Calculated properties

Within r2SCAN, the (1 2 0) surface plane of wurtzite-stannite CZGS (Pmn2$_1$) (top layer CuS, then ZnS and CuS, from the bulk band edges) is found to have an ionization energy of 4.90 eV.
Within HSE06, Ge on Al's site next to Zr on Al's site in α-Al2O3 (R-3c) (remark: some electrons of Ge_Al–Zr_Al(-3) may be the host's own) is found to have a transition level above valence band (-2/-3) of 7.93 eV and a transition level below conduction band (-2/-3) of 0.17 eV.